As2BaIrNi (#119), neutral Ni vacancy (V_Ni), vs. pure elements, 25 atoms/cell / DFT-LDA (remark: doubtful: it includes the strain energy of another functional's geometry) / formation energy 0.74 eV
ZrPt5Zn4 (P4/mmm), neutral Pt vacancy (site 2 of 3), 40-atom cell, from the pure elements / DFT (PBEsol) / formation energy 2.36 eV
O3Sn2 (#148), 2D sheet, 2 ML / HSE06 hybrid DFT / electron affinity 2.24 eV
phi-AgIn2, Fe on the Ag site (Fe_Ag), 1 out of 8 / DFT (PBEsol) / density of states within about 0.4 eV of the Fermi level 0.477 states/eV per atom / spin polarisation near the Fermi level -19.96 % / net spin moment of the cell 1.97 μB / largest spin moment on one atom 2.147 μB
FeIr2Pd(11-20) (#160), 8.1 Å thin film / DFT (PBEsol) / density of states within about 0.2 eV of the Fermi level 1.124 states/eV per atom / spin polarisation near the Fermi level 18.16 % / largest spin moment on one atom 2.866 μB
Bi5Cu2O12 (#12), neutral O vacancy (V_O) (next to 2 Bi and 2 Cu), 38-site supercell / r2SCAN meta-GGA / mean outward shift of the defect site's first shell of neighbours 0.090 Å / largest shift of a host atom 0.353 Å
ordered BaMg2In0.5Ga1.5 (#115), Li on the Mg site (Li_Mg) (site 2 of 3), 1 out of 16 / r2SCAN meta-GGA / substitution energy 0.40 eV
BPSi2 (#122), Ga on the B site (Ga_B), 1 out of 10 / r2SCAN meta-GGA / calculated widest gap near the Fermi level 0.528 eV / calculated gap between filled and empty levels 0.528 eV
RuPtO4 (P21/c), neutral B interstitial, 24-atom cell, from the pure elements / MACE-MPA-0 (machine-learned potential) / formation energy -1.84 eV
Al3Ga2PtSc3(10-10) (#189), 11.5 Å thin film / HSE06 hybrid DFT / calculated band gap 0.00 eV
HSe2Ta (#8) / HSE06+D3 / volume 16.9 Å³/atom
Hf2Ta2C3 (C2/m) / r2SCAN meta-GGA / formation energy -0.93 eV/atom